Calculated properties

crystal; system; method; remark; log10 of the ZPE-corrected forward rate constant in s⁻¹ at 125 °C; log10 of the ZPE-corrected forward rate constant in s⁻¹ at 400 °C
polar-face SiO2/4H-SiC interface with a C adatom dangling bond over a second-layer C, backed by three Si; 0.5 Å into the amorphous SiO2 from interface 1, the Si face, (0001), of 4H-SiC against SiO2, total charge +1, reaction: among the atoms of C-H + H on an anion, a step that breaks C-H and C-H and forms C-C, Si-C and H-H; HISS + transition-state theory with a kT/h prefactor; "one path at one site in one model; a more direct path may be much lower; more than one step, with one saddle converged; the same calculation in HSE06 missed its lab check"; -25.2; -9.4